Computed values

BaAuAl₂Sn in I4mm
functional: r2SCAN
unscreened Drude ħω_p: 4.00 eV
lowest unscreened intraband plasma energy over electric-field directions: 2.65 eV
lowest plasmon energy: 12.03 eV
solar absorptance at zero transmittance: 43 %
VLT (10 nm film): 20 %
hyperbolic window width: 0.00 eV

BaCuP in P63/mmc
functional: r2SCAN
mean Bader basin volume V_Bader of Ba: 25.9 Å³
mean Bader basin volume V_Bader of Cu: 17.1 Å³
mean Bader basin volume V_Bader of P: 26.9 Å³

FePt₂ in Cmcm
functional: r2SCAN
heat of formation: -0.3 eV atom⁻¹

Pd₃Au₂B in Immm
functional: r2SCAN
shortest Pd–B bond length: 2.08 Å
shortest Pd–Au bond length: 2.81 Å